Relaxed structures from a DFT study of these cases:
- interstitial N in Ta2AlC (P63/mmc)
- a neutral Al vacancy in Ta2AlC (P63/mmc)
- N trapped at a vacancy of Al in Ta2AlC (P63/mmc); N next to 3 Al and 2 Ta
- a neutral C vacancy in Ta2AlC (P63/mmc)
- N trapped at a vacancy of C in Ta2AlC (P63/mmc)
- a neutral Ta vacancy in Ta2AlC (P63/mmc)
- N trapped at a vacancy of Ta in Ta2AlC (P63/mmc); N next to 3 Al and 1 Ta
- N migration by the interstitial mechanism in Ta2AlC (P63/mmc)

They can include metastable forms, forms that only their symmetry keeps from distorting, and reference structures, such as a clean host or a free molecule. Many lattices were held, and may come from another functional. Learned potentials proposed many of the starting structures, and made any amorphous part.

A supercell (32 Al, 32 C, 1 N and 64 Ta atoms), relaxed in r2SCAN:
129
Lattice="6.1563 10.663 0 -6.1563 10.663 0 0 0 13.9357" pbc="T T T"
C 0 0.009 0.022
C -1.532 2.663 0.02
C 1.533 2.663 0.019
C 0 5.333 -0.001
Ta -3.079 7.099 1.249
Ta 3.079 7.099 1.249
Ta 0 12.435 1.248
Ta -1.544 4.446 1.255
Ta 1.545 4.446 1.254
Ta 0 7.101 1.264
Ta -4.611 9.755 1.254
Ta -1.538 9.766 1.261
Ta 1.539 9.766 1.261
Ta 4.612 9.755 1.254
Ta -3.068 12.433 1.25
Ta 3.068 12.433 1.251
Ta -1.538 15.099 1.255
Ta 1.539 15.099 1.255
Ta 0 17.762 1.258
Ta 0 1.77 1.367
N -0.001 1.774 3.485
Al 0 3.7 3.485
Al -1.559 6.245 3.485
Al 1.56 6.245 3.485
Al -3.066 8.854 3.485
Al 0 8.888 3.485
Al 3.066 8.853 3.485
Al -4.487 11.478 3.485
Al 4.487 11.477 3.485
Al -1.51 11.56 3.485
Al 1.51 11.559 3.485
Al -3.086 14.211 3.485
Al 0 14.223 3.485
Al 3.087 14.211 3.485
Al -1.538 16.883 3.485
Al 1.538 16.883 3.485
Al 0 19.561 3.485
Ta 0 1.77 5.603
Ta -1.544 4.446 5.715
Ta 1.545 4.446 5.715
Ta -3.079 7.099 5.72
Ta 0 7.101 5.706
Ta 3.079 7.099 5.721
Ta -4.611 9.755 5.715
Ta -1.538 9.766 5.708
Ta 1.539 9.766 5.708
Ta 4.612 9.755 5.715
Ta -3.068 12.433 5.719
Ta 0 12.435 5.722
Ta 3.068 12.433 5.719
Ta -1.538 15.099 5.715
Ta 1.538 15.099 5.715
Ta 0 17.762 5.712
C 0 0.009 6.948
C -1.532 2.663 6.95
C 1.532 2.663 6.951
C 0 5.332 6.971
C -1.538 7.999 6.972
C 1.539 7.999 6.972
C -3.078 10.663 6.971
C 0 10.663 6.972
C 3.078 10.663 6.971
C -1.534 13.331 6.978
C 1.535 13.331 6.977
C -3.074 15.997 6.979
C 0 15.996 6.973
C 3.075 15.997 6.979
C -1.539 18.655 6.979
C 1.54 18.655 6.978
Ta 0 3.556 8.216
Ta -1.536 6.23 8.234
Ta 1.537 6.23 8.234
Ta -3.077 8.898 8.235
Ta 0 8.895 8.232
Ta 3.078 8.898 8.235
Ta -4.625 11.564 8.214
Ta -1.541 11.558 8.234
Ta 1.541 11.558 8.234
Ta 4.625 11.564 8.214
Ta -3.086 14.223 8.226
Ta 0 14.225 8.234
Ta 3.087 14.223 8.226
Ta -1.539 16.892 8.237
Ta 1.54 16.892 8.236
Ta 0 19.565 8.225
Al 0 1.773 10.453
Al -1.531 4.437 10.453
Al 1.531 4.437 10.453
Al -3.076 7.112 10.453
Al 0 7.111 10.453
Al 3.077 7.112 10.453
Al -4.622 9.785 10.453
Al -1.54 9.776 10.453
Al 1.54 9.776 10.453
Al 4.623 9.785 10.453
Al -3.092 12.435 10.453
Al 0 12.438 10.453
Al 3.093 12.435 10.453
Al -1.547 15.099 10.453
Al 1.548 15.099 10.453
Al 0 17.788 10.453
Ta 0 3.556 12.69
Ta -1.536 6.23 12.671
Ta 1.537 6.23 12.671
Ta -3.077 8.898 12.671
Ta 0 8.895 12.673
Ta 3.078 8.898 12.67
Ta -4.625 11.564 12.691
Ta -1.541 11.558 12.671
Ta 1.541 11.558 12.671
Ta 4.625 11.564 12.691
Ta -3.086 14.223 12.679
Ta 0 14.225 12.672
Ta 3.087 14.223 12.68
Ta -1.539 16.892 12.669
Ta 1.54 16.892 12.669
Ta 0 19.565 12.681
C -1.538 7.999 13.934
C 1.539 7.999 13.933
C -3.078 10.663 13.934
C 0 10.663 13.933
C 3.078 10.663 13.934
C -1.534 13.331 13.928
C 1.535 13.331 13.928
C -3.074 15.997 13.926
C 0 15.996 13.932
C 3.075 15.997 13.927
C -1.539 18.655 13.927
C 1.54 18.655 13.927

A supercell (31 Al, 32 C, 1 N and 64 Ta atoms), relaxed in r2SCAN:
128
Lattice="6.1563 10.663 0 -6.1563 10.663 0 0 0 13.9357" pbc="T T T"
C -1.541 2.672 0.025
C 1.538 2.678 0.011
C -3.074 5.329 0.023
C -0.012 5.327 0.016
C -1.529 7.991 0.012
C 4.601 7.989 0.01
C -3.078 10.664 0
C -0.003 10.664 -0.001
C -1.542 13.328 0
Ta 1.546 4.439 1.243
Ta 0.008 7.11 1.244
Ta 3.071 7.1 1.241
Ta -4.621 9.767 1.25
Ta -1.547 15.104 1.25
Ta 0.002 1.753 1.257
Ta -3.09 7.114 1.255
Ta -1.542 9.774 1.27
Ta 1.539 9.761 1.25
Ta 4.617 9.771 1.261
Ta -3.076 12.428 1.268
Ta -0.002 12.432 1.26
Ta 3.069 12.42 1.253
Ta 1.525 15.099 1.25
Ta 0.001 17.765 1.257
Ta -1.534 4.44 1.373
Al 0.173 3.528 3.483
N -1.536 4.44 3.483
Al -1.474 6.377 3.483
Al 0.051 8.834 3.483
Al 3.049 8.802 3.483
Al -3.094 8.907 3.483
Al -4.607 11.529 3.483
Al 1.521 11.497 3.483
Al -1.533 11.556 3.483
Al 4.609 11.559 3.483
Al 2.949 14.142 3.483
Al -0.054 14.228 3.483
Al -3.104 14.291 3.483
Al -1.627 16.903 3.483
Al 1.541 16.873 3.483
Al -0.011 19.544 3.483
Ta -1.534 4.44 5.593
Ta 0.002 1.753 5.71
Ta 1.547 4.439 5.723
Ta -3.09 7.114 5.711
Ta 0.008 7.11 5.723
Ta 3.071 7.1 5.725
Ta -4.621 9.767 5.716
Ta -1.542 9.774 5.696
Ta 1.539 9.761 5.716
Ta 4.617 9.771 5.705
Ta -3.076 12.428 5.698
Ta -0.002 12.432 5.706
Ta 3.069 12.42 5.713
Ta -1.546 15.104 5.716
Ta 1.525 15.099 5.715
Ta 0.001 17.765 5.709
C -1.541 2.672 6.941
C -3.074 5.329 6.942
C 1.538 2.678 6.956
C -0.012 5.327 6.95
C -1.529 7.991 6.954
C 1.541 8.004 6.984
C 4.601 7.989 6.956
C -3.078 10.664 6.966
C -0.003 10.664 6.967
C 3.077 10.656 6.975
C 6.153 10.658 6.973
C -1.542 13.328 6.966
C 1.537 13.329 6.968
C -3.072 15.993 6.982
C -0.006 15.997 6.972
C 1.534 18.659 6.971
Ta -0.012 3.563 8.208
Ta -1.544 6.217 8.209
Ta 1.53 6.222 8.225
Ta -3.077 8.892 8.226
Ta -0.006 8.895 8.229
Ta 3.077 8.893 8.234
Ta -4.617 11.563 8.229
Ta -1.543 11.559 8.228
Ta 1.536 11.561 8.23
Ta 4.617 11.564 8.222
Ta -3.081 14.22 8.231
Ta 0 14.222 8.229
Ta 3.086 14.228 8.207
Ta -1.537 16.887 8.233
Ta 1.545 16.886 8.223
Ta -0.002 19.552 8.226
Al -0.001 1.789 10.451
Al -1.541 4.44 10.451
Al 1.521 4.434 10.451
Al -3.073 7.105 10.451
Al -0.015 7.1 10.451
Al 3.072 7.1 10.451
Al -4.618 9.777 10.451
Al -1.549 9.777 10.451
Al 1.534 9.78 10.451
Al 4.625 9.787 10.451
Al -3.083 12.44 10.451
Al -0.005 12.444 10.451
Al 3.082 12.454 10.451
Al -1.541 15.104 10.451
Al 1.552 15.102 10.451
Al 0.011 17.769 10.451
Ta -0.012 3.563 12.694
Ta -1.544 6.217 12.693
Ta 1.53 6.222 12.677
Ta -3.077 8.892 12.676
Ta -0.006 8.895 12.673
Ta 3.077 8.893 12.668
Ta -4.617 11.563 12.672
Ta -1.543 11.559 12.674
Ta 1.536 11.561 12.672
Ta 4.616 11.564 12.679
Ta -3.081 14.22 12.671
Ta 0 14.222 12.672
Ta 3.085 14.228 12.694
Ta -1.538 16.887 12.669
Ta 1.544 16.886 12.679
Ta -0.002 19.552 12.675
C 1.541 8.004 13.918
C 3.077 10.656 13.927
C 6.153 10.658 13.928
C 1.537 13.329 13.933
C -3.072 15.993 13.92
C -0.007 15.997 13.93
C 1.534 18.659 13.931

A supercell (31 Al, 32 C, 1 N and 64 Ta atoms), relaxed in r2SCAN:
128
Lattice="6.1563 10.663 0 -6.1563 10.663 0 0 0 13.9357" pbc="T T T"
C 0 0.013 0.046
C -1.534 2.663 0.032
C 1.534 2.663 0.032
C -3.067 5.325 0.01
C 3.066 5.325 0.01
C -1.541 7.999 0.001
C 1.54 7.999 0.001
C -3.078 10.663 0.001
C 3.077 10.663 0.001
C 0 15.993 0.002
Ta -1.54 4.443 1.249
Ta 1.539 4.442 1.249
Ta 0 12.437 1.244
Ta -3.082 7.107 1.261
Ta 0 7.101 1.261
Ta 3.081 7.107 1.261
Ta -4.61 9.755 1.255
Ta -1.538 9.769 1.262
Ta 1.537 9.769 1.262
Ta 4.609 9.755 1.255
Ta -3.066 12.436 1.252
Ta 3.066 12.436 1.252
Ta -1.533 15.101 1.256
Ta 1.533 15.101 1.256
Ta 0 17.765 1.258
Ta 0 1.785 1.438
N 0.001 1.772 3.485
Al -1.509 6.146 3.485
Al 1.508 6.146 3.485
Al -3.049 8.849 3.485
Al 3.049 8.849 3.485
Al 0 8.863 3.485
Al -4.472 11.508 3.485
Al 4.472 11.509 3.485
Al -1.508 11.566 3.485
Al 1.507 11.566 3.485
Al -3.152 14.24 3.485
Al 0 14.216 3.485
Al 3.152 14.24 3.485
Al -1.542 16.879 3.485
Al 1.542 16.879 3.485
Al 0 19.566 3.485
Ta 0 1.785 5.532
Ta -1.54 4.443 5.721
Ta 1.54 4.442 5.721
Ta -3.082 7.107 5.709
Ta 0 7.101 5.709
Ta 3.081 7.107 5.709
Ta -4.61 9.755 5.715
Ta -1.538 9.769 5.708
Ta 1.537 9.769 5.707
Ta 4.609 9.755 5.715
Ta -3.066 12.436 5.718
Ta 0 12.437 5.726
Ta 3.066 12.436 5.718
Ta -1.533 15.101 5.714
Ta 1.533 15.101 5.714
Ta 0 17.765 5.712
C 0 0.013 6.924
C -1.534 2.663 6.938
C 1.534 2.663 6.937
C -3.067 5.325 6.96
C 0 5.335 6.972
C 3.066 5.325 6.96
C -1.541 7.999 6.969
C 1.54 7.999 6.969
C -3.078 10.663 6.969
C 0 10.665 6.975
C 3.077 10.663 6.969
C -1.534 13.334 6.979
C 1.534 13.334 6.979
C 0 15.993 6.968
C -1.54 18.655 6.975
C 1.54 18.655 6.975
Ta 0 3.547 8.203
Ta -1.536 6.228 8.23
Ta 1.535 6.228 8.23
Ta -3.079 8.895 8.233
Ta 0 8.895 8.228
Ta 3.078 8.895 8.233
Ta -4.632 11.566 8.198
Ta -1.544 11.557 8.235
Ta 1.544 11.557 8.235
Ta 4.632 11.566 8.198
Ta -3.085 14.222 8.225
Ta 0 14.225 8.235
Ta 3.085 14.222 8.225
Ta -1.545 16.887 8.227
Ta 1.544 16.887 8.227
Ta 0 19.558 8.225
Al 0 1.772 10.453
Al -1.524 4.432 10.453
Al 1.523 4.432 10.453
Al -3.083 7.111 10.453
Al 0 7.112 10.453
Al 3.083 7.112 10.453
Al -4.624 9.796 10.453
Al -1.54 9.775 10.453
Al 1.54 9.775 10.453
Al 4.623 9.796 10.453
Al -3.105 12.432 10.453
Al 0 12.444 10.453
Al 3.104 12.431 10.453
Al -1.55 15.104 10.453
Al 1.549 15.104 10.453
Al 0 17.775 10.453
Ta 0 3.548 12.703
Ta -1.536 6.228 12.675
Ta 1.535 6.228 12.676
Ta -3.079 8.895 12.673
Ta 0 8.895 12.678
Ta 3.078 8.895 12.673
Ta -4.632 11.566 12.707
Ta -1.544 11.557 12.671
Ta 1.544 11.557 12.671
Ta 4.632 11.566 12.707
Ta -3.085 14.222 12.681
Ta 0 14.225 12.67
Ta 3.085 14.222 12.68
Ta -1.545 16.887 12.679
Ta 1.544 16.887 12.678
Ta 0 19.558 12.68
C 0 5.335 13.933
C 0 10.665 13.931
C -1.534 13.334 13.926
C 1.534 13.334 13.926
C -1.54 18.655 13.931
C 1.54 18.655 13.931

A supercell (32 Al, 31 C, 1 N and 64 Ta atoms), relaxed in r2SCAN:
128
Lattice="6.1563 10.663 0 -6.1563 10.663 0 0 0 13.9357" pbc="T T T"
N 0 0.001 0
C -1.535 2.661 -0.001
C 1.536 2.66 -0.001
C -3.078 5.332 0
C 0.001 5.33 0
C 3.079 5.332 0
C -4.62 8.004 0
C -1.54 7.998 0
C 1.541 7.998 0
C 4.621 8.003 0
C -3.085 10.664 0
C 0.001 10.663 0
C 3.087 10.663 0
C -1.54 13.329 0
C 1.541 13.329 0
C 0.001 15.997 0
Ta 0.001 1.76 1.265
Ta -1.537 4.426 1.257
Ta 1.538 4.426 1.257
Ta -3.083 7.104 1.257
Ta 0 7.1 1.258
Ta 3.084 7.104 1.257
Ta -4.619 9.765 1.269
Ta -1.546 9.767 1.258
Ta 1.547 9.767 1.258
Ta 4.621 9.765 1.269
Ta -3.08 12.428 1.26
Ta 0.001 12.43 1.259
Ta 3.081 12.428 1.26
Ta -1.539 15.097 1.259
Ta 1.54 15.097 1.259
Ta 0 17.766 1.261
Al 0 3.547 3.483
Al -1.541 6.22 3.481
Al 1.542 6.22 3.481
Al -3.083 8.89 3.483
Al 0 8.89 3.48
Al 3.084 8.89 3.483
Al -4.616 11.553 3.485
Al -1.537 11.555 3.484
Al 1.538 11.555 3.484
Al 4.618 11.553 3.485
Al -3.075 14.219 3.484
Al 0.001 14.219 3.483
Al 3.076 14.219 3.484
Al -1.538 16.882 3.485
Al 1.539 16.882 3.485
Al 0 19.549 3.485
Ta 0.001 1.768 5.71
Ta -1.539 4.433 5.706
Ta 1.54 4.433 5.706
Ta -3.078 7.099 5.706
Ta 0.001 7.099 5.704
Ta 3.079 7.099 5.706
Ta -4.617 9.765 5.709
Ta -1.539 9.765 5.706
Ta 1.54 9.765 5.706
Ta 4.618 9.765 5.709
Ta -3.077 12.431 5.707
Ta 0.001 12.431 5.709
Ta 3.078 12.431 5.707
Ta -1.538 15.096 5.709
Ta 1.539 15.096 5.709
Ta 0.001 17.762 5.708
C 0.001 0 6.968
C -1.539 2.667 6.968
C 1.54 2.667 6.968
C -3.078 5.332 6.968
C 0.001 5.332 6.966
C 3.079 5.332 6.968
C -4.616 7.997 6.968
C -1.539 7.998 6.966
C 1.54 7.998 6.966
C 4.617 7.997 6.968
C -3.077 10.664 6.968
C 0.001 10.664 6.968
C 3.078 10.664 6.968
C -1.539 13.329 6.969
C 1.54 13.329 6.97
C 0.001 15.995 6.97
Ta 0.001 3.566 8.228
Ta -1.538 6.231 8.226
Ta 1.539 6.231 8.226
Ta -3.077 8.896 8.228
Ta 0.001 8.896 8.226
Ta 3.078 8.896 8.228
Ta -4.617 11.562 8.226
Ta -1.539 11.562 8.229
Ta 1.54 11.562 8.229
Ta 4.618 11.562 8.226
Ta -3.078 14.228 8.229
Ta 0.001 14.228 8.231
Ta 3.079 14.228 8.229
Ta -1.539 16.894 8.23
Ta 1.54 16.894 8.23
Ta 0 19.56 8.226
Al 0.001 1.779 10.45
Al -1.538 4.445 10.451
Al 1.539 4.445 10.451
Al -3.075 7.108 10.452
Al 0 7.108 10.452
Al 3.076 7.108 10.451
Al -4.616 9.774 10.45
Al -1.537 9.773 10.451
Al 1.538 9.772 10.451
Al 4.617 9.774 10.451
Al -3.082 12.437 10.452
Al 0 12.437 10.456
Al 3.083 12.437 10.452
Al -1.541 15.106 10.454
Al 1.542 15.107 10.455
Al 0 17.779 10.452
Ta 0.001 3.561 12.674
Ta -1.539 6.23 12.677
Ta 1.54 6.23 12.677
Ta -3.08 8.899 12.675
Ta 0.001 8.897 12.677
Ta 3.081 8.899 12.675
Ta -4.619 11.562 12.666
Ta -1.545 11.56 12.677
Ta 1.547 11.56 12.677
Ta 4.621 11.562 12.666
Ta -3.082 14.223 12.678
Ta 0 14.227 12.677
Ta 3.084 14.223 12.678
Ta -1.537 16.901 12.679
Ta 1.538 16.901 12.679
Ta 0 19.567 12.67

A supercell (32 Al, 32 C, 1 N and 63 Ta atoms), relaxed in r2SCAN:
128
Lattice="6.1563 10.663 0 -6.1563 10.663 0 0 0 13.9357" pbc="T T T"
C 0 5.326 -0.001
C -3.082 10.665 0
C 3.083 10.665 0
C -4.605 13.337 0.037
C 4.606 13.337 0.037
C 0 21.307 0.029
Ta -1.551 4.421 1.221
Ta 1.551 4.421 1.22
Ta -4.642 9.769 1.214
Ta 4.643 9.77 1.215
Ta -3.087 12.458 1.219
Ta 3.088 12.458 1.219
Ta -3.085 7.099 1.257
Ta 0 7.104 1.258
Ta 3.085 7.099 1.257
Ta -1.537 9.769 1.253
Ta 1.538 9.769 1.253
Ta 0 12.441 1.251
Ta -1.533 15.102 1.264
Ta 1.533 15.102 1.264
Ta 0 17.757 1.264
Al 0 3.615 3.423
Al -4.564 11.517 3.421
Al 4.564 11.517 3.422
Al -1.56 6.228 3.484
Al 1.56 6.228 3.484
Al -3.084 8.86 3.484
Al 0 8.886 3.481
Al 3.084 8.86 3.484
Al -1.522 11.568 3.484
Al 1.522 11.568 3.484
Al -3.111 14.198 3.481
Al 0 14.217 3.488
Al 3.111 14.198 3.481
Al -1.539 16.882 3.487
Al 1.539 16.881 3.487
Al 0 19.585 3.48
N 0 1.776 3.582
Ta 0 1.77 5.637
Ta -1.542 4.448 5.725
Ta 1.542 4.448 5.725
Ta -3.079 7.101 5.721
Ta 0 7.101 5.704
Ta 3.078 7.101 5.721
Ta -4.612 9.755 5.725
Ta -1.541 9.768 5.707
Ta 1.541 9.768 5.707
Ta 4.612 9.755 5.725
Ta -3.07 12.434 5.726
Ta 0 12.434 5.724
Ta 3.069 12.434 5.726
Ta -1.54 15.099 5.715
Ta 1.54 15.099 5.715
Ta 0 17.765 5.712
C 0 0 6.962
C -1.539 2.666 6.963
C 1.539 2.666 6.963
C 0 5.335 6.978
C -1.538 7.999 6.972
C 1.537 7.999 6.971
C -3.077 10.662 6.975
C 0 10.661 6.971
C 3.076 10.662 6.975
C -1.537 13.33 6.979
C 1.537 13.33 6.979
C -3.075 15.995 6.979
C 0 15.994 6.968
C 3.075 15.995 6.979
C -1.539 18.655 6.98
C 1.539 18.655 6.98
Ta 0 3.556 8.224
Ta -1.536 6.229 8.237
Ta 1.536 6.229 8.237
Ta -3.075 8.895 8.238
Ta 0 8.894 8.233
Ta 3.075 8.895 8.238
Ta -4.623 11.56 8.221
Ta -1.54 11.554 8.236
Ta 1.54 11.554 8.236
Ta 4.623 11.56 8.221
Ta -3.083 14.222 8.236
Ta 0 14.22 8.228
Ta 3.083 14.222 8.237
Ta -1.541 16.889 8.231
Ta 1.541 16.889 8.231
Ta 0 19.558 8.238
Al -1.524 15.112 10.445
Al 1.524 15.112 10.445
Al 0 17.76 10.445
Al 0 1.775 10.457
Al -1.515 4.433 10.463
Al 1.515 4.433 10.463
Al -3.081 7.112 10.454
Al 0 7.114 10.458
Al 3.081 7.112 10.454
Al -4.617 9.798 10.46
Al -1.538 9.774 10.457
Al 1.539 9.774 10.457
Al 4.617 9.797 10.46
Al -3.102 12.423 10.46
Al 0 12.442 10.454
Al 3.102 12.423 10.46
Ta -3.045 14.239 12.646
Ta 3.045 14.239 12.646
Ta 0 19.518 12.64
Ta 0 3.514 12.736
Ta -1.535 6.22 12.677
Ta 1.536 6.22 12.677
Ta -3.083 8.9 12.673
Ta 0 8.892 12.681
Ta 3.084 8.9 12.673
Ta -4.657 11.58 12.732
Ta -1.55 11.556 12.675
Ta 1.55 11.556 12.675
Ta 4.657 11.579 12.732
Ta 0 14.224 12.673
Ta -1.537 16.887 12.671
Ta 1.537 16.887 12.671
C -1.54 7.998 13.932
C 1.54 7.998 13.932
C 0 10.664 13.931
C -1.536 13.33 13.932
C 1.537 13.33 13.932
C -3.073 15.995 13.932
C 0 15.995 13.934
C 3.074 15.995 13.932
C -1.537 18.657 13.929
C 1.538 18.657 13.929
